DFT results

When the third intermediate in the aqueous cleavage of the Ti-O bond of Ti(OH)2F-OTi(OH)3 (a cluster model of TiO2) by H2O2 (keeping its O-O bond) (3 further explicit waters, etchant at 1 mol/L, a path on which the metal first binds the new group; at this point: with the bond whole and a new group other than water on the metal) is calculated with B3LYP-D4/C-PCM, the distance between the central Ti and the leaving O is 1.848 angstrom. When solid Sc(hfac)3 (molecular crystal, space group P-3, 6 formula units per primitive cell, hypothetical packing copied from the Mo analogue) is calculated with r2SCAN+rVV10//rev-vdW-DF2 (remark: the same calculation in rev-vdW-DF2 missed its lab check on differences between like compounds), the electronic sublimation energy (no vibrational corrections) is 161.3 kJ/mol and the enthalpy of sublimation at 298 K is 155.7 kJ/mol. We ran harmonic transition-state theory on RPBE//rev-vdW-DF2 on the reaction CH3N(CH2)CH2CHN(CH2)CH3* → CH3NCH2CHN(CH2)CH3* + CH2* on Co/Si-terminated CoSi(100) and found that its log10 of the forward rate constant in s⁻¹ at 200 °C is 3.5, its log10 of the forward rate constant in s⁻¹ at 300 °C is 5.2, its log10 of the forward rate constant in s⁻¹ at 400 °C is 6.5 and its lg(k_rev/s⁻¹) at 300 °C, site-normalised, unit coverages is 0.9. When a surface Mo atom (bonded to O and 10 Mo, and to O and Mo of the adsorbate; 1.3 Å below the adsorbate-free surface's top heavy atom) beside intact adsorbed MoO2Cl2 on Mo(110)-(2×1)-O (θ = 1/2, 3-fold hollow sites) (coverage 0.89 per nm²) is calculated with r2SCAN+rVV10 (remark: partly dissociated, with a bond stretched by over 18%), the Mo-O bond distance is 2.13 angstrom, the smallest bond length d(Mo–Mo) is 2.60 angstrom, the longest Mo–Mo bond length is 3.17 angstrom, the interatomic distance of the Mo-O bond (substrate to adsorbate) is 2.04 angstrom and the Mo–Mo bond distance to the adsorbed species is 2.63 angstrom.